Simulation summary

formula & case & theory & remark & isotropic ²⁷Al hyperfine coupling a [MHz] & axial ²⁷Al hyperfine coupling b (A∥ = a + 2b) [MHz] \\
\hline
wurtzite AlN & Hg_{Al} defect, charge +1, spin 1, about Cs symmetry, nucleus: Al with 4 N at 1.88 to 1.90 Å, 1.9 Å from the atom with the most spin, mean of 2 alike & DD-PBE0 on HSE06 geometries & the isotropic part lacks core polarization & -9.88 & 0.37 \\